With PBEsol+SOC, we obtain for FeNi2Ge (Fm-3m) a magnetic moment of 0.78 μB/atom. With HSE06, we obtain for the Fe-Co-Pt-Ni compound Fe2Co3PtNi2 (No. 25) (remark: doubtful: it relaxed to a cell whose proportions differ from the given one's by over 8%) a magnetic moment of 1.82 μB/atom. With PBEsol, we obtain for γ′-tetracobalt nitride (at 12 GPa) a magnetic moment of 1.21 μB/atom. Calculations on Ti3WO8 (Immm) with mBEEF yield a magnetic moment of 0.16 μB/atom. Calculations on vanadium iron carbide (VFe2C) (No. 33) (uniaxial strain ε = -2.25% along [100]) with BEEF-vdW yield a magnetic moment of 0.41 μB/atom. Calculations on the La-Ni-Co compound LaNi4Co (No. 65) with BLYP yield a magnetic moment of 0.42 μB/atom. Calculations on Co2AgCu2In (P3m1) with HSE06 yield a magnetic moment of 0.63 μB/atom. With HSE06, we obtain for Cd4MnS4Se (No. 82) (collinear AFM, moments changing sign from one (101) plane to the next) a magnetic moment of 0.00 μB/atom. Calculations on molybdenum ruthenium iridium oxide (MoRuIrO6) (No. 156) with LDA yield a magnetic moment of 0.20 μB/atom. Calculations on Co2PdFe4 (I4mm) (+1.6% biaxial strain in the (110) plane, other dimensions held) with HSE06 yield a magnetic moment of 2.32 μB/atom. Calculations on barium scandium cobalt oxide (BaScCoO6) (No. 149) with r2SCAN yield a magnetic moment of 0.44 μB/atom. Calculations on the Li-Er-Ni-Sn compound LiErNiSn (No. 216) with PBEsol+SOC yield a magnetic moment of 0.67 μB/atom.